Computed values

Boltzmann equation in r2SCAN gives perovskite SnBaO3 a ratio of coherence conductivity κc to total lattice thermal conductivity κL at 300 K (BTE with the r2SCAN functional) of 3.54 %, a max/min LTC anisotropy at 300 K (DFT-r2SCAN + BTE) of 1.00, a κ_lat along the lowest-conductivity axis (T = 300 K, BTE, r²SCAN) of 8.47 W/(m K), an average phonon linewidth-to-frequency ratio at 300 K from the Boltzmann transport equation with r2SCAN of 2.27 %, an orientation-averaged phonon thermal conductivity at 300 K from r²SCAN Boltzmann transport calculations of 8.47 W/(m K) and a r²SCAN κl,avg at T = 300 K and grain size d = 20 nm of 4.41 W/(m K). Measurements on it find a thermal conductivity of 9.7 W/(m K) (ceramic, 298 K, 95% dense, laser flash).
Boltzmann equation in r2SCAN gives pyrochlore In2Ge2O7 a ratio of coherence conductivity κc to total lattice thermal conductivity κL at 300 K (BTE with the r2SCAN functional) of 35.67 %, a max/min LTC anisotropy at 300 K (DFT-r2SCAN + BTE) of 1.00, a κ_lat along the lowest-conductivity axis (T = 300 K, BTE, r²SCAN) of 2.54 W/(m K), an average phonon linewidth-to-frequency ratio at 300 K from the Boltzmann transport equation with r2SCAN of 5.60 % and an orientation-averaged phonon thermal conductivity at 300 K from r²SCAN Boltzmann transport calculations of 2.54 W/(m K).